Computed values

hexagonal WRh₃ [P6₃/mmc] / r2SCAN + Boltzmann transport (remark: this method missed its lab check) / phonon-limited resistivity at 673 K (along a): 51.8 μΩ cm / phonon-limited resistivity at 673 K (along c): 42.6 μΩ cm / phonon-limited resistivity at 673 K (averaged over directions): 48.3 μΩ cm
dissociation step *cyclo[CH₂CH₂CHCHCH] → *CpH + *H on the (100) surface of HfN (Hf/N-terminated) / rev-vdW-DF2 (remark: not checked against measurements; the program warned about an electronic state) / reaction energy (each species adsorbed separately): 0.02 eV
LaNiGa2 [Cmmm], r2SCAN structure, axes a < c < b / PBEsol + Boltzmann transport with a constant mean free path (remark: the same calculation in r2SCAN missed its lab check; so anisotropic that a polycrystal's value can lie far from the mean) / ordinary weak-field Hall coefficient at 295 K (negative if electron-like) (field along a): 2.02 ×10⁻¹⁰ m³/C / ordinary weak-field Hall coefficient at 295 K (negative if electron-like) (field along b): -0.019 ×10⁻¹⁰ m³/C / ordinary weak-field Hall coefficient at 295 K (negative if electron-like) (field along c): 0.905 ×10⁻¹⁰ m³/C / ordinary weak-field Hall coefficient at 295 K (negative if electron-like) (averaged over directions): 0.969 ×10⁻¹⁰ m³/C
TiCl₄ adsorbed on the fluorinated m-HfO₂(1̄11) surface with a surface F density of 18.3 nm⁻², not dissociated, surface concentration 0.76E14 cm-2 / rev-vdW-DF2//r2SCAN+rVV10 (remark: not checked against measurements; partly dissociated, with a bond stretched by over 18%; the surface is metastable, as it has a lower form; a bond of the surface opens) / adsorption energy (negative if bound): -0.67 eV
β-Si₃N₄ [P6₃/m], boron–boron defect pair (B_Si–B_Si), charge-state-specific ground-state geometry / HSE06 hybrid DFT (remark: the pair may not be bound; not checked against measurements) / change in formation energy at a hydrostatic volume change of -1.5% (charge -2, Fermi level at the valence band top): -337 meV / change in formation energy at a hydrostatic volume change of +1.5% (charge -2, Fermi level at the valence band top): 320 meV / change in formation energy at -2% biaxial strain in the (001) plane (charge -2, Fermi level at the valence band top): -769 meV / change in formation energy at +2% biaxial strain in the (001) plane (charge -2, Fermi level at the valence band top): 636 meV / change in formation energy at -1% strain under uniaxial stress along [100] in the most favourable orientation (charge -2, Fermi level at the valence band top): -116 meV / change in formation energy at +1% strain under uniaxial stress along [100] in the most favourable orientation (charge -2, Fermi level at the valence band top): 90 meV
amorphous Hf₄₁Si₁₁N₄₈ with one added Ag atom, inserted into the largest voids, then relaxed, average over sites / r2SCAN meta-GGA (remark: this method missed its lab check; a learned potential made the glass; single hops understate the barrier to diffusion) / barrier of the easiest single hop: 1.26 eV / solution energy at the easiest hop's saddle (against bulk Ag): 2.34 eV
gaseous GeMe3(CH2Ph), name: (benzyl)trimethylgermane / ωB97X-D3(BJ) / zero-point energy: 6.267 eV
wurtzite AlN with La on 8.33% of the cation sites, (0001) film at +2% biaxial strain, one quasi-random Al44La4N48 cell, lowest unconstrained path found for polarization reversal in 48 formula units / DFT-LDA (remark: not checked against measurements) / switching barrier: 60.8 meV per formula unit
the gas-phase reaction SeEt2 + NH3 → SeEt(NH2) + C2H6 / PBE0-D3(BJ) (remark: not checked against measurements) / reaction enthalpy at 298 K: 39.3 kJ/mol / reaction entropy at 298 K and 1 bar: 10 J/(mol K)
amorphous mixed oxide of indium, gallium and zinc in the atomic proportions 1:3:6, Zn atom (bonded to 5 O at 1.98 to 2.35 Å), defect-free, melt-quenched sample 3 / r2SCAN with semicore states (remark: such values missed their lab check; a learned potential made the glass) / quadrupole coupling C_Q of ⁶⁷Zn: 30.4 MHz
pristine ruthenium (0001) substrate, C atom (bonded to O and Ru, and to 3 Ru of the surface; one of 3 alike) of intact adsorbed tricarbonyl(1,3-cyclohexadiene)ruthenium, at a coverage of 0.99/nm² / RPBE ΔSCF on r2SCAN+rVV10 geometries (remark: its lab check passed, but had no case like this; at best metastable, as a reacted form is lower) / core-level C 1s binding energy (from the Fermi level, calibrated to one measured line): 285.38 eV
ionizing electron–GeH₃(SiH₃) collision in the gas phase that yields the GeH₃ cation, a neutral SiH₃ fragment and 2 free electrons / ωB97M-V//ωB97X-D3(BJ) (remark: not checked against measurements) / thermochemical threshold energy at 0 K: 11.00 eV
single gas-phase pair of neutral Kr and W atoms, lowest state found, φ defined by V(r) = (Z_1Z_2e²/4πε_0r)φ(r) / scalar-relativistic r2SCAN (remark: not checked against measurements; lacks spin-orbit coupling, which matters here) / screening function (1.8 Å apart): 0.000417 / screening function (2 Å apart): 0.000222 / screening function (2.2 Å apart): 0.000124 / screening function (2.4 Å apart): 6.45e-05 / screening function (2.6 Å apart): 3.33e-05 / screening function (2.8 Å apart): 1.66e-05
pristine NiAl(110), F atom (bonded to 2 Al of the surface) of reacted ClF3 (split into Cl (on Al and Ni) and 3 × F (on Al)), at a coverage of 1.08/nm² / PBEsol ΔSCF on r2SCAN+rVV10 geometries (remark: its lab check passed, but had no case like this; other products may be lower) / core-level F 1s binding energy (from the Fermi level, calibrated to one measured line): 685.34 eV
CO-covered Mo(111), surface cell area 1.2 nm² / RPBE//rev-vdW-DF2 (remark: the surface itself rearranges) / mean adsorption energy per adsorbate (negative if bound) (19.1 per nm²): -0.31 eV
cubic Ta₃Al₂C [P4₁32], r²SCAN geometry / r2SCAN with spin–orbit coupling / ballistic conductance per area (across the (001) plane): 0.203 ×10¹⁵ S/m² / ballistic conductance per area (across the (110) plane): 0.193 ×10¹⁵ S/m² / ballistic conductance per area (across the (111) plane): 0.195 ×10¹⁵ S/m²